[HSE06 on r²SCAN geometries] amorphous InGaZnO4, O atom (bonded to 2 Ga and 1 Zn; 3.63 Å from the defect) at an O vacancy holding one H (charge +1; as H on metal; the missing O was bonded to 1 In and 2 Zn; nearest metals Zn at 2.0 Å, In at 2.1 Å, Zn at 2.3 Å, Ga at 2.8 Å and Ga at 3.0 Å) (remark: such values missed their lab check; a learned potential made the glass): ¹⁷O NMR quadrupolar coupling parameter C_Q = 6.37 MHz